Calculated properties

formula & space group & case & functional & remark & result \\
\hline
Mg$_4$Ir$_7$As$_6$ & Im$\bar{3}$m, #229 & - & DFT-r2SCAN & - & formation enthalpy -0.50 eV/atom \\
Mg2PoTe & I-42d & - & HSE06 with spin-orbit coupling & - & calculated band gap E$_g$ 1.97 eV \\
RbCuCl$_3$ & C2/c, #15 & - & DFT-r2SCAN & - & maximum spin polarization of the current over all directions 0.0 %; largest altermagnetic splitting between spin-up and spin-down bands 0.00 eV; average altermagnetic spin splitting 0.000 eV; stabilization energy of the best altermagnetic state over the best non-altermagnetic state -11.2 meV per magnetic atom \\
Fr2TlAlF6 & Fm-3m & - & DFT-r2SCAN & - & volumetric mass density 6.89 g/cm³; energy relative to competing phases -28 meV atom⁻¹ \\
KFe$_2$Se$_2$ & C2/m, #12 & - & DFT-r2SCAN & - & volume per atom 21.4 A^3/atom \\
Be$_2$Al$_2$O$_5$ & C2/c, #15 & - & DFT-PBE & - & volumetric mass density 3.42 g/cm³; E$_{coh}$ 6.11 eV/atom \\
AgTaCl$_7$ & P$\bar{1}$, #2 & - & r2SCAN+rVV10 & - & volumetric mass density 3.92 g/cm³; energy relative to competing phases 54 meV atom⁻¹; E$_{coh}$ 3.54 eV/atom; DOS at the Fermi level 0.07 per eV per atom \\
La$_2$Mn$_2$GaGe$_3$ & I$\bar{4}$m2, #119 & - & DFT-r2SCAN & - & energy relative to competing phases 14 meV atom⁻¹; DOS at the Fermi level 0.36 per eV per atom \\
PuCrH$_9$ & P$\bar{6}$m2, #187 & - & DFT-r2SCAN & - & maximum local moment m$_{max}$ 4.39 μ_B; μ$_{0M}$ 0.00 T; energy advantage of parallel spin alignment over the best alternative arrangement -31 meV per magnetic atom \\
TaO$_2$Cl & P4/mmm, #123 & - & r2SCAN+rVV10 & - & magnetization M 0.00 μ_B/atom \\
Y$_4$Ag$_4$O$_9$ & R3m, #160 & - & DFT-r2SCAN & - & magnetization M 0.12 μ_B/atom \\
BaAl$_2$Se$_4$ & I422, #97 & gap: HSE06, wavelength: 589, thickness: 500 & r2SCAN+rVV10 with independent particles and HSE06's gap, where absorption reaches 1 per μm & by direct transitions alone, 0.12 eV above the indirect gap & optical absorption edge taken at α = 1 μm⁻¹ 4.26 eV \\